DFT results

mBEEF gives BaAu2Ga2 (I4/mmm) (+0.75% uniaxial strain along [001]) a density of electronic states g(E) within roughly 0.2 eV on either side of the Fermi level of 0.521 states/eV per atom, a strain energy Es of 0.321 meV/atom and a σ (uniaxial, tension positive) of 0.581 GPa.
DFT-HSE06 predicts that Sc2TiSe4 (Cmmm) (on the lattice of Sc2HfSe4) has a density of electronic states g(E) within roughly 0.2 eV on either side of the Fermi level of 0.250 states/eV per atom, a DOS spin polarization near EF of 31.43 % and a highest spin moment of any atom of 1.044 Bohr magnetons.
WC gives TaRu3 (P6_3/mmc) a density of electronic states g(E) within roughly 0.2 eV on either side of the Fermi level of 1.266 states/eV per atom.
vdW-DF3-opt1 predicts that BaZnAlSi2 (I-4m2) has a density of electronic states g(E) within roughly 0.2 eV on either side of the Fermi level of 0.405 states/eV per atom.